amorphous SiO2 surface bearing 4.1 OH groups per nm², reaction O-H* + Ta(NtBu)(NMe2)3 → O-Ta(NtBu)(NMe2)2* + HNMe2 (Ta(NtBu)(NMe2)3 = (tert-butylimido)tris(dimethylamido)tantalum), in-plane cell area 1.45 nm²; r2SCAN+rVV10 (remark: one patch of a glass that a learned potential made; the saddle may be that of another motion; the slab has a lower form); net Bader charge of the reacting O atom at the TS -1.57 e; net Bader charge of the reacting H atom at the TS 0.52 e; net Bader charge of the reacting Ta atom at the TS 2.46 e; net Bader charge of the reacting N atom at the TS -1.22 e